{"formula": "Al₃AuPt₂Zr₃", "sg": "P31m", "case": "neutral gold-site vacancy, 54-atom cell, from the pure elements", "xc": "optB88-vdW", "remark": "doubtful: it includes the strain energy of another functional's geometry", "formation energy [eV]": 2.43}
{"formula": "CuAgAuY₃Mg₃", "sg": "P3", "case": "neutral interstitial silver, 27-atom cell, from the pure elements", "xc": "hybrid DFT (HSE06)", "remark": "doubtful: it includes the strain energy of another functional's geometry", "formation energy [eV]": 1.34}
{"formula": "Sc4S3", "sg": "Cmmm", "case": "neutral S vacancy (site 1 of 2), 28-atom cell, Sc-rich", "xc": "r²SCAN-L", "remark": "doubtful: it includes the strain energy of another functional's geometry", "formation energy [eV]": 0.81}
{"formula": "AlIrV₆", "sg": "Pm3̄", "case": "neutral iridium-site vacancy, 32-atom cell, from the pure elements", "xc": "optB88-vdW", "remark": "doubtful: it includes the strain energy of another functional's geometry", "formation energy [eV]": 5.17}